- Ge10Sn3SiC2 [Cm], +3.6% uniaxial strain along [010]: WC average DOS within approximately ±0.4 eV of the Fermi level 0.183 states/eV per atom